formula, space group, functional, result
hexagonal ScTiAl₆, No. 187, DFT-r2SCAN, zz component of the Sc electric-field-gradient tensor in its principal axis system 2.10 ×10²¹ V/m²; η_Q(Sc) 0.00; absolute value of the nuclear quadrupole coupling constant of scandium 11.2 MHz; highest pure quadrupole resonance frequency of scandium 2.40 MHz; zz component of the Ti electric-field-gradient tensor in its principal axis system -1.00 ×10²¹ V/m²; η_Q(Ti) 0.00
orthorhombic arsenic monoselenide (AsSe), No. 51, r2SCAN+rVV10, σ_abs/V for a small spherical nanoparticle in water at λ = 400–700 nm 17 μm²/μm³; σ_abs/V for a small spherical nanoparticle in water at λ = 700–1350 nm 2.1 μm²/μm³
orthorhombic Rb₂Ni₃S₄, No. 69, r2SCAN + spin-orbit coupling, valence-band spin splitting Δ_v 0.00 meV; spin-splitting coefficient α_VB 0.00 eV Å; spin-orbit-induced spin splitting in the conduction band 0.00 meV; spin-splitting parameter α of the conduction band 0.00 eV Å
orthorhombic Rb₂PH, No. 62, r2SCAN+rVV10, zz component of the H electric-field-gradient tensor in its principal axis system 1.76 ×10²¹ V/m²; η_Q(H) 0.01; absolute value of the nuclear quadrupole coupling constant of hydrogen 0.121 MHz; highest pure quadrupole resonance frequency of hydrogen 0.091 MHz